DFT results

Sr2TeSeV4O16 [#12] | SCAN+rVV10 (remark: doubtful: the cell and its end members may not have kept one structure) | alloy formation enthalpy from the C2/m parent compounds SrTeV2O8 and SrSeV2O8: 2.886 meV atom⁻¹